Calculated properties

crystal & case & method & remark & result \\
\hline
the gas-phase dissociation OsH3 → OsH2 + H & - & PBE0-D3(BJ)//ωB97X-D3(BJ) & not checked against measurements & bond dissociation energy D_0 2.91 eV \\
reaction Ni(iPr-dad)2(g) + SiH4(g) → NiSi(s) + 10/3 CH3CHCH2(g) + 2 CH3CN(g) + 2 HCN(g) + 4 H2(g) & iPr-dad: 1,4-diisopropyl-1,4-diazabutadiene & ωB97M-V with measured sublimation enthalpies and rev-vdW-DF2's formation energy of the solid & this method missed its lab check & Δ_rH(298 K) 3.71 eV \\
zinc-blende gallium phosphide & V(Ga), charge 0, spin 3/2, about Td symmetry, nucleus: P with 3 Ga at 2.36 Å, with the most spin, mean of 4 alike & DD-PBE0 on HSE06 geometries & - & net unpaired spin inside the atomic Voronoi polyhedron 0.493 electrons \\
amorphous In-Ga-Zn-O (In:Ga:Zn = 4:1:1) & O atom (bonded to 3 In and 1 Ga; 2.66 Å from the defect) at an O vacancy holding one H (charge +1; as H on metal; the missing O was bonded to 2 In, 1 Ga and 1 Zn; nearest metals Ga at 2.0 Å, Zn at 2.2 Å, In at 2.4 Å, In at 2.6 Å and In at 2.8 Å) & DFT-r2SCAN & not checked against measurements; a learned potential made the glass; without the cell's charged background, about 0.2 eV higher per unit of positive charge; with the core hole its sign may differ & initial-state contribution to the O 1s binding energy shift from the average over O atoms in the defect-free film 0.07 eV; initial-state contribution to the O 1s binding energy shift, referenced to the same atom with no defect present 0.16 eV \\